Computed values

At the rSCAN level, ZnAl (Fd-3m) shows an average band velocity magnitude at E$_{F}$ of 13.66 10⁵ m/s.